First-principles data

Formula & Space group & Method & d_NN(La–Ru) [Å] & d_NN(La–Ag) [Å] \\
\hline
Ag1 La6 Ru3 & P21/m & r²SCAN & 2.68 & 3.29 \\